Calculated properties

Formula; Symmetry; System; Functional; Remark; Calculated band gap [eV]
MoW2S6; Cmcm, orthorhombic; -; DD-r²SCANH with spin-orbit coupling; -; 1.50
InLa2O2; I4/mmm, tetragonal; -; HSE06; -; 0.14
K6Si2H5S4F; P21, monoclinic; -; HSEsol; -; 4.35
CsK7Si8; P4122; -; r²SCAN+rVV10; -; 1.53
SrBaSi3O8; P21/c, monoclinic; -; HSE06; -; 6.22
Ga23Ge2As11P12; P3m1, trigonal; spin-unpolarized; HSE06; -; 0.33
LaSbS3; Pna21; -; HSE06; -; 1.87
SnCa2Te3; Immm, orthorhombic; -; r²SCAN+rVV10; -; 1.33
MoCs2TeF12; P1, triclinic; -; G0W0 with spin-orbit coupling; -; 5.41
Pt2Ti2N; P-3m1, trigonal; -; r²SCAN; -; 0.00
BeZnSi2N4; Pc, monoclinic; -; DD-r²SCANH with spin-orbit coupling; -; 6.71
ZrIn3Sc2CuNa4S12; P2/m, monoclinic; -; HSE06; -; 1.51
WCu3KS4; P21, monoclinic; -; r²SCANh; -; 0.69
Dy4Ca6As6S3; C2/m, monoclinic; -; DD-RSH-CAM; 4f levels left out; 0.77
Pt4Br7F9; Pm; -; HSE06; -; 1.66
ScCsSeS; R3m, rhombohedral; -; HSE06; -; 2.25
PbCaS2; R-3m, rhombohedral; -; HSE06; -; 2.40
In5Tl3S8; Cc, monoclinic; -; HSE06; -; 2.09
Cs5Cd4As2Te2I3; P4/mmm; -; HSE06; -; 2.12
NiBaO2; Cmcm, orthorhombic; -; HSE06; -; 2.68
Dion–Jacobson layered perovskite Ta3Ba2CsO10; -; -; HSE06; -; 3.35
Ga3AsS3; Cm, monoclinic; -; HSE06; -; 2.70
SnZr2O6; P42/mnm, tetragonal; -; HSE06; -; 4.34
BaSrSiO4; Pnma; -; HSE06; -; 6.54